Calculated properties

Task: estimate the PET-OMat-S (machine-learned potential) result for Cr substituting for vanadium (Cr_V) (8-fold site) in V5BGe3 [P63/mcm, No. 193] (1-in-20 replacement).
Answer: ΔE_sub 0.62 eV

Q: What does HSE06 give for LaAgMo2O8 [I-4, No. 82]?
A: The heat of formation is -2.18 eV atom⁻¹.

Task: estimate the DD-RSH-CAM result for ZnGaAlO4 [Imma].
Answer: calculated electronic band gap 6.67 eV

Q: What does BEEF-vdW give for La6Rh10Pt2Ga3As9 [C2, No. 5] (middle pair)?
A: The average DOS within approximately ±0.4 eV of the Fermi level is 0.600 states/eV per atom.

Task: estimate the mBEEF result for Zr2Ir6B [Fm-3m, No. 225].
Answer: average DOS within approximately ±0.4 eV of the Fermi level 0.351 states/eV per atom

Task: estimate the vdW-DF3-opt2 result for Te substituting for S (site 4 of 4) in K4PdP2S8 [P-1] (1 in 16).
Answer: calculated maximum gap around the Fermi energy 1.491 eV and calculated highest occupied to lowest unoccupied eigenvalue gap 1.491 eV

Task: estimate the MACE-MPA-0 (machine-learned potential) result for NiAu2Ag3Pd6In3 [Cm].
Answer: aggregate shear-wave velocity VS 1.442 km/s and θD from elastic constants 187.2 K

Task: estimate the WC result for Cu substituting for Ni (Cu_Ni) in ilmenite NiTiO3 [R-3, No. 148] (with 25% copper) (remark: not the ground state; doubtful).
Answer: cell spin magnetic moment 5 Bohr magnetons and largest local magnetic moment (spin contribution) 1.480 Bohr magnetons

Task: estimate the PBEsol+DMFT result for the (10-10) surface of Mn2ZnC [P63/mmc, No. 194] (slab thickness = 4.9 Å).
Answer: largest lasting magnetic moment of any d shell in the paramagnetic regime 3.092 Bohr magnetons and instantaneous d-shell moment (maximum over sites) 3.358 Bohr magnetons

Q: What does r²SCAN give for a neutral missing Ge atom (v_Ge) (site 3 of 4) in CaGe2 [P-3m1, No. 164] (periodic cell with 36 atoms)?
A: The average DOS within approximately ±0.4 eV of the Fermi level is 0.181 states/eV per atom.

Q: What does GGA-PBEsol give for a neutral Cu-on-Ag antisite (Cu_Ag) in Ag2CuSnSe4 [I-42m, No. 121] (periodic cell with 32 atoms)?
A: The average DOS within approximately ±0.4 eV of the Fermi level is 0.470 states/eV per atom.

Q: What does HSE06 give for a (110) slab of TiRh2Al3 (~8 Å thick, indexed on the ordered crystal's axes)?
A: The average DOS within approximately ±0.2 eV of the Fermi level is 0.440 states/eV per atom.

Q: What does HSE06 give for Co substituting for Ru (Co_Ru) in L12 NbRu3 (with 4.17% cobalt)?
A: The average DOS within approximately ±0.4 eV of the Fermi level is 0.829 states/eV per atom.

Q: What does HSE06 give for the (110) surface of zircon-type ScVO4 [I41/amd] (12.0 Å film)?
A: The IP is 8.81 eV.

Q: What does PET-MAD-S 1.6 (machine-learned potential) give for Pt6Te7I [Pm] (middle pair)?
A: The defect–defect interaction energy (negative if attractive) is 0.031 eV.

Q: What does HSE06 give for NiV2S4 [C2/m, No. 12]?
A: The average DOS within approximately ±0.2 eV of the Fermi level is 0.343 states/eV per atom.

Q: What does r²SCAN give for a neutral Y interstitial in Y8C3NS4 [R-3m] (32-atom cell)?
A: The average DOS within approximately ±0.4 eV of the Fermi level is 0.210 states/eV per atom.

Task: estimate the HISS result for the (11-20) surface of Co2PdNi [P-6m2, No. 187] (slab thickness = 3.8 Å) (remark: doubtful: the cells may be in different spin or electronic states, so their differences needn't come from the stated change).
Answer: magnetic moment 1.34 μB/atom

Task: estimate the HSE06 result for Hg substituting for Zn in K2ZnGe2O6 [C2221] (1 in 4).
Answer: calculated maximum gap around the Fermi energy 4.137 eV and calculated highest occupied to lowest unoccupied eigenvalue gap 4.137 eV

Task: estimate the r²SCAN result for a neutral missing Sn atom (v_Sn) in Ni3InSnSe2 [R-3m, No. 166] (relative to the pure elements, supercell of 28 atoms).
Answer: energy of formation 1.22 eV

Task: estimate the EV93 result for the (010) surface of ordered Si0.5Ge0.25Sn0.25 [Fmm2, No. 42] (hydrogen-terminated film, 19.4 Å thick).
Answer: IP 3.99 eV

Q: What does GGA-PBEsol give for the (010) surface of La2Fe2Al2C [C2/m] (8.4 Å film)?
A: The work function φ is 3.67 eV.

Task: estimate the GGA-PBEsol result for the (110) surface of Hf2Ru [P4/mmm, No. 123] (slab thickness = 6.8 Å).
Answer: average DOS within approximately ±0.2 eV of the Fermi level 0.812 states/eV per atom

Q: What does r²SCAN give for Ti3WFe2 [P4/mmm, No. 123]?
A: The cell volume per atom is 13.9 Å³/atom.

Q: What does WC give for a neutral missing Pt atom (v_Pt) (site 3 of 4) in Pt9InSn2 [P4/mmm, No. 123] (periodic cell with 24 atoms)?
A: The average DOS within approximately ±0.4 eV of the Fermi level is 0.506 states/eV per atom.

Task: estimate the r²SCAN result for HfZr7N8O4 [Imm2, No. 44].
Answer: mixing enthalpy with respect to I4/mmm Hf2N2O and I4/mmm Zr2N2O 0.355 meV per atom

Task: estimate the vdW-DF3-opt1 result for the (0001) surface of Sc4Rh2Ga [R-3m, No. 166] (slab thickness = 21.8 Å).
Answer: work function φ 2.97 eV

Q: What does MACE-MPA-0 (machine-learned potential) give for Y2Zr2O7 [C2/m]?
A: The cell volume per atom is 16.9 Å³/atom.

Q: What does GW (G0W0 from r2SCAN) give for the (100) surface of GaAlSb2 [Pmn21] (8.7 Å film)?
A: The calculated minimum direct band gap is 2.226 eV.

Q: What does GGA-PBEsol give for a neutral Si-on-Sn antisite (Si_Sn) (next to 1 Ge, 2 Si and 1 Sn) in ordered Sn0.25Ge0.625Si0.125 [Cm, No. 8] (periodic cell with 32 atoms) (remark: doubtful: it relaxed to a cell whose proportions differ from the given one's by over 8%)?
A: The average DOS within approximately ±0.4 eV of the Fermi level is 0.072 states/eV per atom.

Task: estimate the GGA-PBEsol result for a neutral missing Nb atom (v_Nb) (15-fold site) in Nb5GaSn2 [C2/c, No. 15] (relative to the pure elements, supercell of 32 atoms).
Answer: energy of formation 2.27 eV

Task: estimate the AM05 result for Lu4C3 [I-43d, No. 220].
Answer: conduction-band effective mass 0.13 m_e